Calculated properties

DFT (PBE) gives the (001) facet of AgZr2 [I4/mmm, #139] (slab thickness = 6.1 Å) a N(E) within ~0.2 eV of EF of 1.934 states/eV per atom. EAM (force field) predicts that the (11-20) facet of FeCo2 [P-6m2, #187] (slab thickness = 7.3 Å) has a γ_surf of 2.11 J/m^2. MACE-MPA-0 (machine-learned potential) predicts that HgZnSSe [R3m, #160] has a lowest zone-centre optic mode frequency (negative when imaginary) of 36.29 cm^-1. DFT (PBEsol) predicts that BaReO3 [P63/mmc] has a unit cell dimension a of 5.670 angstrom, a c-axis lattice parameter of 5.294 angstrom, a density ρ of 8.370 g cm⁻³, a ⟨dNN⟩ of 2.172 angstrom and a mean Re–neighbor distance (6 nearest neighbors) of 2.006 angstrom. DFT (PBE) predicts that V2CoNiSi2 [P-4m2, #115] has a unit cell dimension a of 3.851 angstrom and a c-axis lattice parameter of 5.451 angstrom. RPBE gives the (11-20) facet of trigonal BaSi2 [P-3m1, #164] (slab thickness = 6.1 Å) (remark: doubtful: it includes the strain energy of another functional's geometry) a γ_surf of 0.40 J/m^2. DFT (r2SCAN) gives a neutral native carbon interstitial in GeSiC2 [R3m, #160] (28-atom simulation cell) a net magnetic moment of the simulation cell (spin only) of 2 μB and a largest local spin magnetic moment μ_spin of 0.258 μB. DFT (PBE) gives a thin film exposing the (110) face of CuAl (thickness of about 10 Å, with substitution of the outermost Al by Bi) a work function Φ of 3.52 eV. LAK gives MoAlGe [P3_212, #153] a N(E) within ~0.4 eV of EF of 0.441 states/eV per atom. optB88-vdW predicts that a neutral native tellurium interstitial in Mg8S4Se3Te [P3m1, #156] (48-atom simulation cell) has a calculated largest eigenvalue gap in the neighborhood of the Fermi level of 1.390 eV and a calculated electronic gap between occupied and empty levels of 1.390 eV. DFT-LDA gives PbGeTi2O6 [I4mm, #107] (remark: doubtful: it relaxed to a cell whose proportions differ from the given one's by over 8%) a hole eff. mass (directional harmonic avg.) of 0.596 m0. AM05 gives GaAl2As2P [Cm] a calculated direct band gap of 1.520 eV.